Crystal & Symmetry & Case & measured & Theory & Remark & Result \\
\hline
BaSrHfSnO$_{6}$ & F$\bar{4}$3m & - & - & PBE & - & calculated minimum vertical band gap 4.122 eV \\
BaCaZr2O6 & I-42m & - & - & MS2 & doubtful & hole effective mass (harmonic mean over directions) 1.356 mₑ \\
CuGaSe$_{2}$ & P6$_{3}$/mmc & +3% isotropic strain within the (0001) plane & unstrained CuGaSe2 (chalcopyrite, I-42d): density = 5.56 g/cm³ & PBEsol & - & lattice constant a 3.903 Å; c-axis lattice parameter 14.33 Å; mass density 5.118 g/cm3; average nearest-neighbor distance 2.338 Å; minimum distance from Ga to its nearest neighbors 2.621 Å; largest Ga–ligand distance in the first coordination shell 2.621 Å \\
Si$_{2}$GeC & P1 & - & - & PBEsol & - & volume per atom 15 Å^3/atom \\
CaPd$_{2}$Ge$_{2}$ & I4/mmm & -1.5% isotropic strain within the (001) plane & - & PBEsol & doubtful & E(ε) − E(0) 2.429 meV per atom \\
Zr$_{5}$AgSn$_{3}$ & P6$_{3}$/mcm & - & - & PBEsol & - & D(E) averaged from about 0.4 eV below to about 0.4 eV above E$_{F}$ 0.733 states/eV per atom \\
LaCuOSe & P4/nmm & -1% isotropic strain within the (110) plane & - & MACE-MPA-0 (machine-learned potential) & - & E(ε) − E(0) 1.396 meV per atom; average of the two in-plane principal stresses (tension taken as positive) -1.218 GPa \\
ordered Na$_{0.25}$Rb$_{0.75}$H & Pmmm & - & - & LDA & - & volume per atom 22 Å^3/atom \\
InNaO & P4/mmm & +1% isotropic strain within the (001) plane & - & PBEsol & - & lattice constant a 3.380 Å; c-axis lattice parameter 4.437 Å; mass density 5.037 g/cm3; average nearest-neighbor distance 2.276 Å; minimum distance from In to its nearest neighbors 2.219 Å; largest In–ligand distance in the first coordination shell 2.219 Å \\
hexagonal FeTe & - & - & a = 3.8, c = 5.65 Å (NiAs type); FeTe (P4/nmm): density = 6.8 g/cm³ & PBEsol & - & lattice constant a 4.011 Å; c-axis lattice parameter 4.975 Å; mass density 8.790 g/cm3; average nearest-neighbor distance 2.558 Å; minimum distance from Te to its nearest neighbors 2.629 Å; largest Te–ligand distance in the first coordination shell 2.629 Å \\
K$_{2}$SrH$_{2}$Br$_{2}$ & P4/mmm & - & - & HSE06@PBE & - & calculated minimum vertical band gap 4.037 eV \\
ordered Hg$_{0.25}$Zn$_{0.75}$S$_{0.75}$Se$_{0.25}$ & P3m1 & - & - & PBEsol & - & lattice constant a 3.913 Å; c-axis lattice parameter 12.97 Å; mass density 5.522 g/cm3; average nearest-neighbor distance 2.366 Å \\
LiInNCl & R3m & - & - & PBE+D3(BJ) & - & mass density 4.611 g/cm3; average nearest-neighbor distance 2.291 Å; lattice constant a 3.474 Å; c-axis lattice parameter 17.70 Å; Li-site bond length averaged over the 3 nearest neighbours 2.443 Å \\
TaVN & P4/nmm & - & - & PET-MAD-S 1.6 (machine-learned potential) & - & volume per atom 12 Å^3/atom \\
ZnIn2GeO6 & P-6m2 & - & - & MACE-MPA-0 (machine-learned potential) & - & volume per atom 13 Å^3/atom \\
NaMgAs & P4/nmm & - & - & PBEsol & without LO-TO splitting & top zone-centre optical mode 308 cm-1 \\
Bi$_{2}$Te$_{2}$Se & - & nanosheet & - & PBEsol+D3(BJ) & - & calculated minimum vertical band gap 1.234 eV \\
Ca$_{3}$Mn$_{2}$FeGe$_{6}$ & Immm & - & - & PBE & - & maximum site-projected spin moment 2.650 μB \\
YScAlN$_{3}$ & P3m1 & +1.2% uniaxial strain parallel to [1$\bar{1}$00] & - & PET-OMAD-S (machine-learned potential) & - & frequency of the lowest Γ-point optical mode (negative values denote imaginary frequencies) 138.4 cm-1 \\
Cs2Sn4Cl5Br5 & Cm & -1.2% uniaxial strain along [100] & - & PBE & - & largest Cs–ligand distance in the first coordination shell 3.981 Å; mean transverse normal strain 0.215 % \\
tetragonal zircon BiVO$_{4}$ & - & -1.2% isotropic strain within the (001) plane & - & PBE & - & E(ε) − E(0) 2.429 meV per atom; average of the two in-plane principal stresses (tension taken as positive) -2.123 GPa \\
GaAl$_{2}$BAs$_{4}$ & Pmm2 & - & - & PBEsol & - & frequency of the lowest Γ-point optical mode (negative values denote imaginary frequencies) 68.85 cm-1 \\
monoclinic ZnWO$_{4}$ & - & +1.5% uniaxial strain parallel to [100] & - & PBEsol & - & E(ε) − E(0) 1.077 meV per atom; σ$_{uniaxial}$ (tensile > 0) 2.298 GPa \\
VW2Ge3Si3 & Cm & -1.5% biaxial strain in the (001) plane & - & PBEsol & - & D(E) averaged from about 0.2 eV below to about 0.2 eV above E$_{F}$ 0.321 states/eV per atom; E(ε) − E(0) 9.518 meV per atom; average of the two in-plane principal stresses (tension taken as positive) -7.541 GPa \\